First-principles data

When ZnTe (F-43m) with In on 3.12% of the Zn sites (5.6×10²⁰ cm⁻³) (periodic array of neutral dopants, at the undoped r2SCAN+rVV10 lattice, no spin-orbit coupling) is calculated with TASK on r2SCAN geometries (remark: not checked against measurements), the VBM energy of the doped crystal relative to the pristine VBM, after alignment at the host cores is -0.003 eV, the remaining spectral weight at the top of the valence band is 99 %, the percentage contribution of indium to the valence band maximum (VBM) is 0.4 % and the VBM spin splitting (minority − majority) is 0.014 eV.

We ran binary-encounter-Bethe (BEB) theory on Hartree-Fock orbitals with an ωB97M-V threshold on gaseous In(tBu)3 (name: tris(tert-butyl)indium) (remark: this method missed its lab check) and found that its maximum total electron-impact ionization cross section is 36.8 Å².

We ran RPBE on rescaled rev-vdW-DF2 geometries on the Ir(100) slab with a single Sc-for-Ir substitution at 3.8 Å depth (remark: the same calculation in rev-vdW-DF2 missed its lab check on pure metals; the real surface reconstructs, unlike this one) and found that its substitution energy of Sc for Ir relative to bulk Sc and bulk Ir is -1.78 eV.

We ran r2SCAN meta-GGA on the (011) face of Cu-Sn compound Cu3Sn (space group Pmmn, No. 59) (D0a structure, axes b < c < a, 16.0 Å slab, relaxed in the 1×1 cell, cut between atomic planes 0.61 Å apart, with Cu outermost on both sides, for the Sn atom 0.42 Å below the outermost atom) and found that its atomic displacement along the outward surface normal from the bulk-truncated position is 0.28 Å, its in-plane displacement from the bulk position is 0.03 Å, its net Bader charge is 0.24 e and its shortest tin-copper distance is 2.596 Å.